## L12 AuAg<sub>3</sub> (Pm-3m, #221)
DFT (PBEsol) results
near-Fermi-level density of states (DOS, window half-width ≈ 0.2 eV): 0.307 states/eV per atom
shear modulus (VRH average): 35.77 GPa
E<sub>Hill</sub>: 98.41 GPa
C<sub>11</sub>: 158.7 GPa
C<sub>12</sub>: 118.3 GPa
C<sub>44</sub>: 52.42 GPa

## ordered GaP<sub>0.4</sub>As<sub>0.4</sub>Sb<sub>0.2</sub> (R3m, #160), lattice parameters set to In<sub>5</sub>P<sub>2</sub>As<sub>2</sub>Sb values
DFT-LDA results
calculated band-gap energy: 0.00 eV